First-principles data

decomposition of adsorbed (CH3)2NNH2 to adsorbed N(CH3)2 and adsorbed NH2 on Ru(0001) with 9.8 preadsorbed O atoms per nm², periodic surface cell of 1.02 square nanometres by r2SCAN+rVV10//rev-vdW-DF2 (remark: the same calculation in rev-vdW-DF2 missed its lab check on clean surfaces' barriers; any barrier to entering the layer is left out) → transition-state energy referenced to the vapor-phase reactant -1.52 eV
CH3OH* → CH2OH* + H* on Mo(110) precovered with 10.7 O/nm², periodic surface cell of 1.12 square nanometres by r2SCAN+rVV10//rev-vdW-DF2 (remark: the same calculation in rev-vdW-DF2 missed its lab check on clean surfaces' barriers; the layer has a lower arrangement that the search missed; any barrier to entering the layer is left out) → transition-state energy referenced to the vapor-phase reactant 0.01 eV
reaction Rh(cod)(Cp)* → Rh(cod)* + (Cp)* on Rh(111) precovered with 7.6 CO per nm², 1.57 nm² cell, cod: 1,5-cyclooctadiene by optB88-vdW//rev-vdW-DF2 (remark: the same calculation in rev-vdW-DF2 missed its lab check on clean surfaces' barriers; the path may rise further; any barrier to entering the layer is left out; only an estimate, as no saddle converged) → transition-state energy referenced to the vapor-phase reactant -2.12 eV